{"compound": "HgTiNSb", "space_group": "P3m1", "system": "under 8 GPa pressure", "method": "DFT-PBE", "remark": "doubtful", "density of electronic states g(E) within roughly 0.2 eV on either side of the Fermi level [states/eV per atom]": 0.131}
{"compound": "Ta3Nb3Sn2", "space_group": "R32", "method": "DFT-PBE", "density of electronic states g(E) within roughly 0.2 eV on either side of the Fermi level [states/eV per atom]": 1.303}
{"compound": "NbReS2Se2", "space_group": "P-6m2", "system": "under biaxial strain of +1.5% in the (0001) plane", "method": "DFT (LDA)", "density of electronic states g(E) within roughly 0.2 eV on either side of the Fermi level [states/eV per atom]": 0.690}
{"compound": "CaCuOS", "space_group": "Pmmm", "method": "SCAN", "remark": "doubtful", "density of electronic states g(E) within roughly 0.2 eV on either side of the Fermi level [states/eV per atom]": 0.196}
{"compound": "WNbSe3Te", "space_group": "P3m1", "system": "under biaxial strain of +2% in the (0001) plane", "method": "rev-vdW-DF2", "density of electronic states g(E) within roughly 0.2 eV on either side of the Fermi level [states/eV per atom]": 0.517, "strain energy per atom [meV/atom]": 9.426, "average in-plane stress (tensile positive) [GPa]": 3.440}
{"compound": "W3Re", "space_group": "P4/mmm", "method": "rSCAN", "density of electronic states g(E) within roughly 0.2 eV on either side of the Fermi level [states/eV per atom]": 0.609, "⟨vF⟩ [10⁵ m/s]": 5.799}
{"compound": "PdPtNi2", "space_group": "P2/m", "method": "DFT-PBE", "density of electronic states g(E) within roughly 0.2 eV on either side of the Fermi level [states/eV per atom]": 1.558, "⟨vF⟩ [10⁵ m/s]": 2.540, "near-EF spin polarization [%]": -71.18, "maximum spin magnetic moment on a single atom [μB]": 0.846}
{"compound": "Co4Al3Si", "space_group": "R3", "system": "under biaxial strain of +1.6% in the (0001) plane, other dimensions fixed", "method": "DFT (LDA)", "density of electronic states g(E) within roughly 0.2 eV on either side of the Fermi level [states/eV per atom]": 0.863, "near-EF spin polarization [%]": -20.27, "maximum spin magnetic moment on a single atom [μB]": 0.546}
{"compound": "HfZr2Ti2N5", "space_group": "R3m", "system": "under biaxial strain of +2.4% in the (0001) plane", "method": "DFT-PBEsol", "density of electronic states g(E) within roughly 0.2 eV on either side of the Fermi level [states/eV per atom]": 0.356, "strain energy per atom [meV/atom]": 17.89, "average in-plane stress (tensile positive) [GPa]": 10.81}
{"compound": "TiNb2N3", "space_group": "P-3m1", "method": "DFT-PBEsol", "density of electronic states g(E) within roughly 0.2 eV on either side of the Fermi level [states/eV per atom]": 0.436}
{"compound": "In2GaSe4", "space_group": "P3m1", "method": "PBE+D3(BJ)", "density of electronic states g(E) within roughly 0.2 eV on either side of the Fermi level [states/eV per atom]": 0.447}
{"compound": "HfZrSe2Te2", "space_group": "P2/m", "system": "keeping the HfPtSe2Te2 lattice", "method": "r²SCAN+rVV10", "density of electronic states g(E) within roughly 0.2 eV on either side of the Fermi level [states/eV per atom]": 0.165}
{"compound": "TiWRu2", "space_group": "P4/mmm", "system": "under biaxial strain of -4.5% in the (001) plane", "method": "DFT (r2SCAN)", "density of electronic states g(E) within roughly 0.2 eV on either side of the Fermi level [states/eV per atom]": 0.612, "⟨vF⟩ [10⁵ m/s]": 5.600, "strain energy per atom [meV/atom]": 73.24, "average in-plane stress (tensile positive) [GPa]": -17.33}
{"compound": "V2O2Se", "space_group": "I4_1md", "system": "under 4.5 GPa pressure", "method": "rSCAN", "density of electronic states g(E) within roughly 0.2 eV on either side of the Fermi level [states/eV per atom]": 0.610, "near-EF spin polarization [%]": 67.41, "maximum spin magnetic moment on a single atom [μB]": 1.552}
{"compound": "NbNiAl2", "space_group": "I-4m2", "system": "+2% uniaxial strain along [100], other dimensions held", "method": "WC", "density of electronic states g(E) within roughly 0.2 eV on either side of the Fermi level [states/eV per atom]": 0.877, "⟨vF⟩ [10⁵ m/s]": 2.848}
{"compound": "Li2Ca4ZnCd", "space_group": "R-3m", "method": "DFT (LDA)", "density of electronic states g(E) within roughly 0.2 eV on either side of the Fermi level [states/eV per atom]": 0.978}
{"compound": "TiWZn6", "space_group": "P4/mmm", "method": "DFT-PBE", "density of electronic states g(E) within roughly 0.2 eV on either side of the Fermi level [states/eV per atom]": 0.345}
{"compound": "Ba2VRuO6", "space_group": "P4/mmm", "method": "DFT-PBE", "density of electronic states g(E) within roughly 0.2 eV on either side of the Fermi level [states/eV per atom]": 0.340, "maximum spin magnetic moment on a single atom [μB]": 0.750}
{"compound": "CoNiSi4", "space_group": "R-3m", "system": "-1% biaxial strain in the (0001) plane", "method": "DFT-PBEsol", "density of electronic states g(E) within roughly 0.2 eV on either side of the Fermi level [states/eV per atom]": 0.176, "strain energy per atom [meV/atom]": 3.150, "average in-plane stress (tensile positive) [GPa]": -4.002}
{"compound": "MnS2", "space_group": "Pnnm", "system": "+0.75% axial strain in the [100] direction", "method": "DFT-PBEsol", "density of electronic states g(E) within roughly 0.2 eV on either side of the Fermi level [states/eV per atom]": 0.271, "maximum spin magnetic moment on a single atom [μB]": 1.058, "strain energy per atom [meV/atom]": 0.548, "tension-positive uniaxial stress [GPa]": 1.878, "measured": "unstrained MnS2 (pyrite, Pa-3): ordered moment 5 μB (for Mn)"}
{"compound": "SiSn", "space_group": "I-4m2", "method": "DFT-PBE", "density of electronic states g(E) within roughly 0.2 eV on either side of the Fermi level [states/eV per atom]": 0.399, "⟨vF⟩ [10⁵ m/s]": 12.53}
{"compound": "MgSc7", "space_group": "P-6m2", "method": "LAK", "density of electronic states g(E) within roughly 0.2 eV on either side of the Fermi level [states/eV per atom]": 1.740}
{"compound": "Co2AgAu", "space_group": "P-6m2", "system": "+2.25% strain along the [1-100] axis, no transverse cell relaxation", "method": "DFT-PBEsol", "density of electronic states g(E) within roughly 0.2 eV on either side of the Fermi level [states/eV per atom]": 1.234, "near-EF spin polarization [%]": -74.83, "maximum spin magnetic moment on a single atom [μB]": 1.878, "strain energy per atom [meV/atom]": 5.475, "tension-positive uniaxial stress [GPa]": 5.386}
{"compound": "WNb2", "space_group": "Fmmm", "system": "keeping the WMo2 lattice", "method": "WC", "density of electronic states g(E) within roughly 0.2 eV on either side of the Fermi level [states/eV per atom]": 0.724, "⟨vF⟩ [10⁵ m/s]": 6.811}